Simulation summary

| Compound | Space group | Theory | Wavelength of the reflectance dip [nm] | Reflectance at the local minimum of the reflection spectrum [%] |
|---|---|---|---|---|
| Cu1 Ir1 Y2 | P2_1/m, no. 11 | DFT (r2SCAN) | 600 | 49 |
| Ag3 Al1 Ba2 Sn4 | P-4m2, no. 115 | DFT (r2SCAN) | 620 | 46 |
| Bi2 Mg2 Pd3 | R3m, no. 160 | DFT (r2SCAN) | 720 | 39 |
| In2 Mg1 Sr1 Zn2 | P-3m1, no. 164 | DFT (r2SCAN) | 660 | 61 |
| CrMnIrSi | F-43m | DFT (r2SCAN) | 690 | 45 |
| Cu1 Mg1 Ni1 Ti1 | F-43m, no. 216 | DFT (r2SCAN) | 450 | 42 |
| Au1 Mn2 Ti3 | P4/mmm, no. 123 | DFT (r2SCAN) | 510 | 43 |
| Hf1 In1 Zr2 | P4/mmm, no. 123 | DFT (r2SCAN) | 440 | 47 |
| Ag1 Al3 Ge2 Mg3 | P-62m, no. 189 | DFT (r2SCAN) | 560 | 57 |
| Y2Rh4Cu2B | I4/mmm | DFT (r2SCAN) | 500 | 50 |
| BaGeP | Pmma | r2SCAN+rVV10 | 420 | 26 |
| Au3 Bi2 Mg8 | Cmmm, no. 65 | DFT (r2SCAN) | 510 | 48 |
| Mo2 V1 | Cmcm, no. 63 | DFT (r2SCAN) | 410 | 54 |
| ordered Sr0.5Ca0.5Al2 | F-43m, no. 216 | DFT (r2SCAN) | 520 | 50 |
| Au6 Rh1 Zr2 | C2/m, no. 12 | DFT (r2SCAN) | 420 | 48 |
| As2 Sc6 Se1 Te3 | C2/m, no. 12 | DFT (r2SCAN) | 460 | 28 |
| Ag4 F3 S1 | P2/c, no. 13 | DFT (r2SCAN) | 670 | 15 |
| Ag1 Al2 La1 Zn1 | I-4m2, no. 119 | DFT (r2SCAN) | 660 | 48 |
| VCrB | Cmcm | DFT (r2SCAN) | 400 | 54 |
| Ca2 In1 Rh2 | Immm, no. 71 | DFT (r2SCAN) | 400 | 48 |
| Ba4Pt3Ag | Pmm2 | DFT (r2SCAN) | 580 | 40 |
| Ba2Pd6P3 | P-62m | DFT (r2SCAN) | 580 | 43 |
| Hf1 Sc2 Zn5 | I4/mmm, no. 139 | DFT (r2SCAN) | 470 | 50 |
| Ca2Ir5B4 | Fmmm | DFT (r2SCAN) | 630 | 45 |
| Hf2 Pd3 Zr1 | P4/mmm, no. 123 | DFT (r2SCAN) | 400 | 23 |
| Ba1 Cu1 La1 Si3 | Fmmm, no. 69 | DFT (r2SCAN) | 660 | 40 |
| Al3 Ru1 Si2 Zr3 | P-62m, no. 189 | DFT (r2SCAN) | 560 | 48 |
| Ca3 N8 Ta3 W1 | R-3m, no. 166 | DFT (r2SCAN) | 680 | 13 |
| Mg2 Ni1 | Fddd, no. 70 | DFT (r2SCAN) | 580 | 54 |
| TbTiGe | P4/nmm | DFT (r2SCAN) | 740 | 42 |
| Al2 Au4 In1 La1 | R-3m, no. 166 | DFT (r2SCAN) | 660 | 57 |
| S5 Sb1 Y5 | C2/m, no. 12 | r2SCAN+rVV10 | 680 | 5 |